Calculated properties

Formula, Symmetry, Case, Theory, Remark, Result
α-quartz SiO2, "P3221, No. 154", "Cu_Si, charge 0, spin 3/2, about C2 symmetry, nucleus: Cu with 4 O at 1.78 to 1.79 Å, part of the defect and with the most spin", DD-PBE0 on HSE06 geometries, -, Voronoi spin population of the atom 1.209 electrons
low-density amorphous InGaZnO4 (4.75 g/cm³) with one O atom replaced by Cl, -, "parent site O, CN = 3: Zn (2.06 Å), In (2.07 Å), In (2.09 Å)", DD-PBE0, a learned potential made the glass; not checked against measurements; one site in one model, "energy change on filling the oxygen vacancy from ½Cl2 (charge 0 before and +1 after, Fermi level at the conduction band edge, negative if favourable) -0.95 eV; energy change on filling the oxygen vacancy from ½Cl2 (charge +2 before and +1 after, Fermi level at the conduction band edge, negative if favourable) -3.35 eV"